Simulation summary

Crystal	Symmetry	Theory	Remark	Calculated band gap [eV]	measured
copper(I) azide	I41/amd	DFT-HSE06	-	2.04	CuN3 (I41/a): band gap = 4.17 eV
TaPd2Te3	P21/m	DFT-HSE06	-	0.00	-
Cl3 F1 Rb4	Cmmm	DFT-HSE06	-	6.11	-
Fr2 Po4 Rb1 Ta1	I-42m	DFT-HSE06	-	1.83	-
Am2 O8 Ti3	C2/m	DFT-HSE06	-	0.22	-
BaZn(SeO3)2	P21/c	DFT-HSE06	-	5.73	BaZn(SeO3)2 (monoclinic): optical gap = 3.8 eV
H8 N2 O8 S2	P21/c	DFT-HSE06	-	6.30	-
Te12 V7	C2/m	r2SCAN+rVV10	-	0.00	-
In1 S6 Y3	Pnnm	DFT-r2SCAN	-	1.38	-
KLiNpBr6	P-31c	DFT-HSE06	-	3.18	-
Ge2 Ir3 Sc3 Si1	P-62m	DFT-HSE06	-	0.00	-
As1 Hf1 Rh5	P4/mmm	DFT-r2SCAN	-	0.00	-
Nd2MoO4(SeO3)2	P-1	DFT-r2SCAN	4f levels left out	3.58	-
Lu2 O5 Zr1	Cmcm	DFT-HSE06	-	5.80	-
silver(II,III) oxide	P21/c	DFT-HSE06	-	0.00	-
Al1 Mg3 Pd2	Fd-3m	DFT-r2SCAN	-	0.00	-
Cr2 Hf1 K1 O8	C2/m	DFT-HSE06	-	0.24	-
Cs2Pt(CN)4Br2	C2/c	DFT-r2SCAN	-	2.57	-
Nb2 O9 Sr3 V1	P-3m1	DFT-HSE06	-	1.05	-
Al1 Ga1 Se5 Sr2	Cmc21	DFT-HSE06	-	2.27	-
F7 K3 Sn1	Cm	DFT-HSE06	-	6.60	-
ordered Mg0.75Cd0.125Zn0.125O	P4/mmm	GW (G0W0@r2SCAN)	-	3.70	-
NaFeCl14	P1	DFT-HSE06	-	1.61	-
Al12 Co4 Cu1	C2/m	DFT-r2SCAN	-	0.00	-
NaBeVSe3	Cmcm	DFT-HSE06	-	1.04	-
B2 O6 Ti1 Tl2	R-3m	DFT-HSE06	-	3.77	-
Cs3 O5 Re1	Cmcm	DFT-r2SCAN	-	3.08	-
Nb1 O4 Rb1 Sr1	P21/m	DFT-HSE06	-	5.63	-
Au1 Ca1 Rh1	Imma	DFT-HSE06	-	0.00	-
Al1 Ba3 F9	Pnma	DFT-HSE06	-	8.95	-
C4H10N4O2	P-1	r2SCAN+rVV10	-	5.25	-
Sm5Tb3N8	R-3m	DFT-HSE06	4f levels left out	0.69	-